Computed values

PBEsol on HSE06 geometries predicts that a Mn_Al center in corundum (Al2O3) (charge +1, spin 3/2, about C3 symmetry, nucleus: Mn with 6 O at 1.87 to 1.92 Å, part of the defect and with the most spin) has an integrated spin magnetization in the atom's Voronoi volume of 2.699 electrons.

rev-vdW-DF2 gives the reaction Ru(EtCp)(dmpd)* → Ru(EtCp)* + dmpd* on Ru(10-15) precovered with 5.9 O per nm² (1.69 nm² cell, dmpd: 2,4-dimethylpentadienyl) (remark: the barrier may be far too high, as the path may not begin at the reactant's lowest pose; the layer rearranges into a higher form than its reference, and a lower one may exist; the search may have missed a lower arrangement of the layer) a Ru-C bond length in the transition state (breaking bond) of 3.00 Å, a ν_imag of the transition state (magnitude, slab frozen) of 78 1/cm, a net Bader charge of the adsorbate at the transition state of 0.18 e and a ZPE correction to the forward barrier of 0.01 eV.

optB88-vdW//rev-vdW-DF2 predicts that N adatom on Mo(110) precovered with 8.9 Cl atoms per nm² (slab cell with a surface area of 1.12 nm²) (remark: the same calculation in rev-vdW-DF2 missed its lab check on clean surfaces; the layer rearranges into a higher form than its reference, and a lower one may exist) has a formation energy ΔEf with respect to gaseous NH3 and H2 of -0.17 eV and an E_ads − E_ads(clean surface), positive if weaker of 0.84 eV.

DFT-HSE06 predicts that the Al_La–Zr_La center in hexagonal La2O3 (P-3m1) (charge 0, spin 1/2, about Cs symmetry, nucleus: La with 7 O at 2.37 to 2.78 Å, 6.43 Å from the atom with the most spin, mean of 2 alike) (remark: this charge is never the stable one) has an integrated spin magnetization in the atom's Voronoi volume of 0.001 electrons and a Nd↑ − Nd↓ in the atom's PAW sphere of 0.001 electrons.

DFT-PBEsol predicts that the band of the antisymmetric N-H stretch of weakly hydrogen-bonded NH2 bonded to Si (3 modes per cell) at the reacting site before the step N-H* + Si(nPr)(OMe)3 → N-Si(nPr)(OMe)2* + MeOH on β-Si3N4(0001) surface terminated with 6.0 NH2 and 6.0 NH per nm² (1.5 nm² per periodic cell) has an average bond length for the stretching mode of 1.023 Å.

DFT-HSE06 gives the In_Ga–Mn_Ga center in α-GaN (charge -1, spin 5/2, about Cs symmetry, nucleus: Mn with 4 N at 2.06 to 2.07 Å, part of the defect and with the most spin) (remark: not checked against measurements) a ⁵⁵Mn quadrupole coupling constant CQ of -7.72 MHz and an EFG asymmetry (Vxx − Vyy)/Vzz of 0.42.

binary-encounter-Bethe (BEB) theory on G0W0 levels//ωB97X-D3(BJ) predicts that gaseous HfCl2(OEt) (name: dichloro(ethoxo)hafnium) (remark: not checked against measurements) has a Maxwellian electron-impact ionization rate coefficient at Te = 2 eV of 7e-16 m³/s, a Maxwellian electron-impact ionization rate coefficient at Te = 3 eV of 4.7e-15 m³/s, a Maxwellian electron-impact ionization rate coefficient at Te = 5 eV of 2.8e-14 m³/s and a Maxwellian electron-impact ionization rate coefficient at Te = 10 eV of 1.4e-13 m³/s.

DFT-r2SCAN predicts that interstitial H in amorphous Ga-Sn-Zn oxide (Ga:Sn:Zn = 1:2:4) (charge +1, as a hydroxyl whose O is bonded to Ga at 1.90 Å, Zn at 1.91 Å, with the next O 1.82 Å from H) (remark: a learned potential made the glass; this method's wavenumbers just missed their lab check) has a harmonic O-H stretching frequency of 3383 1/cm, a length of the O–H bond of 0.983 Å and a net atomic charge of H from Bader analysis of 0.62 e.